Simulation summary

Tl2InI3 (space group Cmmm), at 1.5 GPa
functional: PBEsol
maximum first-shell bond length around iodine: 3.517 Å
change in cell volume: -5.466 %

Cs3La3Si2I4 (space group Cc), +0.5% biaxial strain in the (001) plane
functional: PBE
maximum first-shell bond length around iodine: 3.833 Å
ε_zz (z normal to the (001) plane): -0.435 %

CsGeI2Br (space group Pmmm), +0.8% biaxial strain in the (001) plane
functional: PBEsol
maximum first-shell bond length around iodine: 2.999 Å
ε_zz (z normal to the (001) plane): -0.487 %

PdSbI (space group Pca2_1), -4.5% biaxial strain in the (001) plane
functional: PBE+D3(BJ)
maximum first-shell bond length around iodine: 3.136 Å
ε_zz (z normal to the (001) plane): 7.376 %